Calculated properties

With rVV10, we obtain for an iron substitutional on cobalt (site 1 of 3) in UCo3 (C2/m, no. 12) (1 in 27) an average DOS within approximately ±0.4 eV of the Fermi level of 1.631 states/eV per atom.
Calculations on Ag8Al3Ga (Cm, no. 8) with GGA-PBEsol yield an average DOS within approximately ±0.4 eV of the Fermi level of 0.271 states/eV per atom and a mixing energy relative to Ag2Al and Ag2Ga in the Cmmm structure of 1.891 meV/atom.
Calculations on a rhodium substitutional on cobalt (14-fold site) in Fe2CoPd (P4/mmm, no. 123) (8.33% Rh) with GGA-PBEsol yield an average DOS within approximately ±0.4 eV of the Fermi level of 0.860 states/eV per atom, a spin polarization near the Fermi level of -62.13 %, a net spin magnetization integrated over the cell of 91.47 Bohr magnetons and a largest local spin magnetic moment μ_spin of 3.005 Bohr magnetons.
Calculations on a bromine substitutional on tellurium in TaSiTe (P4/nmm, no. 129) (1 in 8) with LDA yield an average DOS within approximately ±0.4 eV of the Fermi level of 0.472 states/eV per atom.